First-principles data

formula, space group, system, functional, result
Rh2Mn2S5, Pbcn, -, r2SCAN+rVV10, "maximum local moment m_max 4.02 μ_B; saturation magnetization 0.00 T; lowest energy among non-FM spin configurations, referenced to FM -129 meV per magnetic atom"
Co9Ge4B2, I-42m, -, r2SCAN, G 94 GPa; E-modulus 245 GPa
CoSc3As2(1 0 1) slab, Pnma, treated as non-magnetic, r2SCAN, electron work function 3.03 eV
WBe3N4, P-43m, -, HSE06, computed direct band gap 4.46 eV
RuZrF8, C2/c, -, r2SCAN+rVV10, net magnetic moment μ 0.00 μB/atom
Nb2Fe, Cmmm, -, r2SCAN, crystallographic density Dx 8.45 g/cc; energy above the convex hull of competing phases 100 meV/atom; cohesive energy Ec 5.76 eV atom⁻¹; electronic density of states at the Fermi level N(EF) 0.80 per eV per atom
Fe3Mn8Nb2Hf5Sc, P-6m2, "double counting: fixed, bands: r2scan, kelvin: 600", "r2SCAN+DMFT at 600 K with a fixed double counting, paramagnetic", DMFT spectral gap in the paramagnetic state 0.0 eV; maximum single-axis long-lived local moment of the paramagnetic phase from DMFT 0.91 μ_B; largest unscreened (instantaneous) local moment along one axis within DMFT 2.28 μ_B
Mn2Li6ON2S, R3m, -, r2SCAN, G 48 GPa; E-modulus 118 GPa